DFT results

Q: What does GGA-PBEsol give for Sr3Fe2O5 (Immm) (-1% biaxial strain in the (001) plane)?
A: The calculated electronic band gap is 0.00 eV.

Q: What does GGA-PBEsol give for tetragonal ordered Ba$_{0.5}$Ca$_{0.5}$TiO$_{3}$ (P4/mmm, tetragonal)?
A: The cell parameter a is 3.908 angstrom, the lattice parameter c is 7.800 angstrom, the crystal density is 5.144 g/cm³, the mean nearest-neighbour (NN) spacing is 2.096 angstrom, the d$_{min}$(Ti–first shell) is 1.891 angstrom and the first-shell Ti bond distance (max.) is 2.009 angstrom.